First-principles data

1. the gas-phase dissociation ScCl3(thf)⁺ → ScCl2(thf)⁺ + Cl, thf: tetrahydrofuran: ωB97M-V//ωB97X-D3(BJ) (remark: not checked against measurements) ΔE_diss(0 K) 1.27 eV
2. the gas-phase dissociation SbCl2(NHtBu)⁻ → SbCl2 + NHtBu⁻: ωB97M-V//ωB97X-D3(BJ) (remark: not checked against measurements) ΔE_diss(0 K) 3.45 eV
3. gas-phase dissociation Zr(OMe)3(OSiMe3)⁻ → Zr(OMe)2(OSiMe3) + OCH3⁻: ωB97M-V//ωB97X-D3(BJ) (remark: not checked against measurements; the ion is at best metastable) ΔE_diss(0 K) 3.02 eV
4. gas-phase dissociation MnCp(CO)2(PH3)⁺ → Mn(CO)2(PH3) + Cp⁺: ωB97M-V//ωB97X-D3(BJ) (remark: not checked against measurements; the double hybrid and the other functionals disagree) ΔE_diss(0 K) 6.12 eV
5. gas-phase dissociation NiCl2(tmeda)⁺ → NiCl2⁺ + tmeda, tmeda: tetramethylethylenediamine: ωB97M-V//ωB97X-D3(BJ) (remark: not checked against measurements; a ground state's spin is unsure; spin-contaminated) ΔE_diss(0 K) 5.34 eV
6. cation fragmentation GeH3(NiPr2)⁺ → GeH3 + rearranged NiPr2⁺ in vacuo: ωB97M-V//ωB97X-D3(BJ) (remark: not checked against measurements) ΔE_diss(0 K) 0.16 eV
7. gas-phase dissociation Co(CO)2(NO)(thf)⁺ → Co(CO)(NO)(thf) + CO⁺, thf: tetrahydrofuran: ωB97M-V//ωB97X-D3(BJ) (remark: not checked against measurements; spin-contaminated) ΔE_diss(0 K) 8.77 eV
8. the gas-phase dissociation Co(acac)(C4H6)⁻ → Co(acac)⁻ + 1,3-C4H6, acac: acetylacetonato, ligand: butadiene: ωB97M-V//ωB97X-D3(BJ) (remark: not checked against measurements; a ground state's spin is unsure) ΔE_diss(0 K) 2.06 eV